| formula | symmetry | functional | result |
|---|---|---|---|
| AlAs4Ga2Tl | I-42m | HSE | stiffness matrix element C13 47.99 GPa; stiffness matrix element C33 104.2 GPa; stiffness matrix element C44 50.85 GPa; isotropic Poisson ratio (VRH) 0.250; longitudinal sound velocity vl (polycrystalline) 4.581 km/s; transverse sound velocity vt of the polycrystalline aggregate 2.646 km/s |
| Al3As2Sb | P3m1 | r²SCAN | stiffness matrix element C13 34.33 GPa; stiffness matrix element C33 138.7 GPa; stiffness matrix element C44 34.91 GPa; isotropic Poisson ratio (VRH) 0.256; hardness (Vickers, empirical estimate) 6.005 GPa; longitudinal sound velocity vl (polycrystalline) 5.573 km/s |